Simulation summary

| Formula | Space group | System | Theory | Remark | Result |
|---|---|---|---|---|---|
| Rh3ZrY2 | P-3m1, trigonal | (10-10) face, film thickness 12.2 Å | DFT-HSE06 | - | average DOS within approximately ±0.2 eV of the Fermi level 0.427 states/eV per atom |
| Cu4Co | R-3m, rhombohedral | (10-11) face, film thickness 8.6 Å | DFT-r2SCAN | - | average DOS within approximately ±0.2 eV of the Fermi level 0.409 states/eV per atom; spin polarization around the Fermi energy -28.13 %; highest spin magnetic moment among all atomic sites 1.969 μB |
| ZnCuIrSr | R3m, rhombohedral | - | DFT-PBEsol | - | average DOS within approximately ±0.2 eV of the Fermi level 0.449 states/eV per atom; average band velocity magnitude at EF 4.755 10⁵ m/s; Voigt–Reuss–Hill shear modulus 30.19 GPa; VRH-averaged elastic modulus E 79.43 GPa; single-crystal elastic constant C11 174.2 GPa; single-crystal elastic constant C12 80.73 GPa |
| V5Ge | Cmmm, orthorhombic | (010) face, film thickness 18.4 Å | DFT-HSE06 | - | average DOS within approximately ±0.2 eV of the Fermi level 0.548 states/eV per atom |
| Ga2Pd2ScLa | P-3m1, trigonal | - | r2SCAN+SOC | - | average DOS within approximately ±0.2 eV of the Fermi level 0.685 states/eV per atom |
| AlAg5 | - | (10-10)-oriented film, t_film ≈ 9 Å, surface ∥ parent {11-20}_hex | DFT-r2SCAN | doubtful | average DOS within approximately ±0.2 eV of the Fermi level 0.356 states/eV per atom |
| Pt2Co | I4_1/amd, tetragonal | (001) face, film thickness 11.4 Å | DFT-PBEsol | - | average DOS within approximately ±0.2 eV of the Fermi level 1.394 states/eV per atom; spin polarization around the Fermi energy -55.65 %; highest spin magnetic moment among all atomic sites 2.069 μB |
| Y5AuSe4 | I4/m | (100) surface, 18.1 Å film | DFT-HSE06 | - | average DOS within approximately ±0.2 eV of the Fermi level 0.356 states/eV per atom |
| MnFe2Ge | Fm-3m | (110) surface, 7.9 Å film | DFT (LDA) | doubtful | average DOS within approximately ±0.2 eV of the Fermi level 1.153 states/eV per atom; spin polarization around the Fermi energy 46.19 %; highest spin magnetic moment among all atomic sites 2.592 μB |
| Ag6CaSr2 | - | (10-10)-oriented film, approximately 7 Å in thickness, {11-20}-oriented in the parent hexagonal frame, copper in place of the outermost silver | GAM | doubtful | average DOS within approximately ±0.2 eV of the Fermi level 0.400 states/eV per atom |
| La2SbO2 | I4/mmm, tetragonal | (101) face, film thickness 3.8 Å | DFT-PBEsol | doubtful: the cells may differ in a second way, such as a distortion that only some of them made, so their differences needn't come from the stated change | average DOS within approximately ±0.2 eV of the Fermi level 0.450 states/eV per atom |
| Au2PdHf | Pmmn, orthorhombic | (001) face, film thickness 5.0 Å | DFT-r2SCAN | - | average DOS within approximately ±0.2 eV of the Fermi level 0.509 states/eV per atom |
| La2H5 | I4_1/amd, tetragonal | (110) face, film thickness 3.9 Å | DFT-PBEsol | - | average DOS within approximately ±0.2 eV of the Fermi level 0.221 states/eV per atom |
| W2NbZrN4 | P-6m2, hexagonal | - | vdW-DF-cx | - | average DOS within approximately ±0.2 eV of the Fermi level 0.207 states/eV per atom |
| AuScSi | P-6m2, hexagonal | (11-20) face, film thickness 4.2 Å | DFT-PBEsol | - | average DOS within approximately ±0.2 eV of the Fermi level 0.822 states/eV per atom |
| U3Si | I4/mcm | (101) surface, 7.3 Å film | r2SCAN+SOC | - | average DOS within approximately ±0.2 eV of the Fermi level 2.587 states/eV per atom |
| IrB | P4/nmm | (100) surface, 4.3 Å film | DFT-PBEsol | doubtful | average DOS within approximately ±0.2 eV of the Fermi level 0.560 states/eV per atom |
| Al3Ga2PdMg3 | P-62m, hexagonal | - | HLE17 | - | average DOS within approximately ±0.2 eV of the Fermi level 0.331 states/eV per atom |
| CuNiBa6 | P-31c, trigonal | (10-10) face, film thickness 13.2 Å | DFT-r2SCAN | - | average DOS within approximately ±0.2 eV of the Fermi level 0.933 states/eV per atom |
| Al3Ni3PtCo | P4mm, tetragonal | (110) face, film thickness 10.0 Å | DFT-r2SCAN | - | average DOS within approximately ±0.2 eV of the Fermi level 0.621 states/eV per atom |
| Cu2BaSi | Pmmn, orthorhombic | (100) face, film thickness 4.2 Å | r2SCAN+SOC | - | average DOS within approximately ±0.2 eV of the Fermi level 0.648 states/eV per atom |
| Bi2In3La | C2/c, monoclinic | (001) face, film thickness 13.8 Å | DFT-HSE06 | doubtful | average DOS within approximately ±0.2 eV of the Fermi level 0.331 states/eV per atom |
| Al2ZnY8 | C2/m, monoclinic | (100) face, film thickness 8.8 Å | DFT-r2SCAN | - | average DOS within approximately ±0.2 eV of the Fermi level 0.981 states/eV per atom |
| SnPt2Y | P6_3/mmc, hexagonal | (10-10) face, film thickness 7.8 Å | SOGGA | - | average DOS within approximately ±0.2 eV of the Fermi level 0.722 states/eV per atom |
| Mo5V2 | C2/m, monoclinic | (001) face, film thickness 13.6 Å | vdW-DF3-opt1 | - | average DOS within approximately ±0.2 eV of the Fermi level 0.715 states/eV per atom |
| Cu3Au-type Ir3Ta | - | (311) face, film thickness 4.7 Å | MS-PBEl | - | average DOS within approximately ±0.2 eV of the Fermi level 0.879 states/eV per atom |
| Sn2In3PtY3 | P-62m, hexagonal | - | rev-vdW-DF2 | - | average DOS within approximately ±0.2 eV of the Fermi level 0.583 states/eV per atom |
| BiSnAu2 | Pmmn, orthorhombic | (100) face, film thickness 6.6 Å | DFT-HSE06 | - | average DOS within approximately ±0.2 eV of the Fermi level 0.457 states/eV per atom |
| AgPd2Ca3 | P4/mmm, tetragonal | (110) face, film thickness 10.0 Å | r2SCAN+SOC | - | average DOS within approximately ±0.2 eV of the Fermi level 0.298 states/eV per atom |
| 1T-titanium ditelluride | - | - | r2SCAN+rVV10 | - | average DOS within approximately ±0.2 eV of the Fermi level 0.426 states/eV per atom; average band velocity magnitude at EF 4.058 10⁵ m/s |
| AlGaZn2La | Imm2, orthorhombic | (100) face, film thickness 10.5 Å | mBEEF | - | average DOS within approximately ±0.2 eV of the Fermi level 0.530 states/eV per atom |
| CuY2Se | Cmcm, orthorhombic | (100) face, film thickness 11.6 Å | DFT-r2SCAN | - | average DOS within approximately ±0.2 eV of the Fermi level 0.694 states/eV per atom |